Calculated properties

Q: What does r2SCAN meta-GGA give for a (101)-oriented surface of WPtAu (P4/nmm) (8.1 Å film)?
A: The D(E) averaged from about 0.2 eV below to about 0.2 eV above EF is 0.605 states/eV per atom.

Q: What does optPBE-vdW give for Pt2NiAg (P4/mmm)?
A: The D(E) averaged from about 0.2 eV below to about 0.2 eV above EF is 0.996 states/eV per atom, the mean Fermi velocity ⟨vF⟩ is 3.387 10⁵ m/s, the spin polarisation in the vicinity of the Fermi level is -45.53 % and the largest local magnetic moment (spin contribution) is 0.754 Bohr magnetons.

Task: estimate the r2SCAN+SOC result for W7Ag (Cmmm).
Answer: D(E) averaged from about 0.2 eV below to about 0.2 eV above EF 0.432 states/eV per atom

Task: estimate the r2SCAN+SOC result for a (110)-oriented surface of RhPtPd2Ga2 (Pmc2_1) (10.8 Å film).
Answer: D(E) averaged from about 0.2 eV below to about 0.2 eV above EF 0.517 states/eV per atom

Task: estimate the HISS+SOC result for a (10-10)-oriented surface of Rh2In2Sn (P-3m1) (11.5 Å film).
Answer: D(E) averaged from about 0.2 eV below to about 0.2 eV above EF 0.428 states/eV per atom

Task: estimate the r2SCAN+SOC result for Sc4InGaN2 (P-6m2).
Answer: D(E) averaged from about 0.2 eV below to about 0.2 eV above EF 0.501 states/eV per atom

Task: estimate the r2SCAN meta-GGA result for a (101) film of Fe8N (about 8 Å thick).
Answer: D(E) averaged from about 0.2 eV below to about 0.2 eV above EF 0.622 states/eV per atom, spin polarisation in the vicinity of the Fermi level -39.70 % and largest local magnetic moment (spin contribution) 2.999 Bohr magnetons

Q: What does r2SCAN+D3(BJ)-ATM give for a (100)-oriented surface of Zr6PtPd (I4/mmm) (11.7 Å film)?
A: The D(E) averaged from about 0.2 eV below to about 0.2 eV above EF is 0.898 states/eV per atom.

Task: estimate the DFT (PBEsol) result for a (001)-oriented surface of Sc2ZnN (Cmcm) (4.4 Å film).
Answer: D(E) averaged from about 0.2 eV below to about 0.2 eV above EF 0.831 states/eV per atom

Q: What does DFT-LDA give for the (100) surface of InBi (P4/nmm) (7.3 Å film) (remark: doubtful)?
A: The D(E) averaged from about 0.2 eV below to about 0.2 eV above EF is 0.550 states/eV per atom.

Q: What does r2SCAN+SOC give for the (010) surface of Y6Bi3TeSe2 (C2/m) (12.8 Å film)?
A: The D(E) averaged from about 0.2 eV below to about 0.2 eV above EF is 0.507 states/eV per atom.

Q: What does HSE06 hybrid DFT give for a (100)-oriented surface of TaAlB (Cmcm) (4.9 Å film)?
A: The D(E) averaged from about 0.2 eV below to about 0.2 eV above EF is 0.506 states/eV per atom.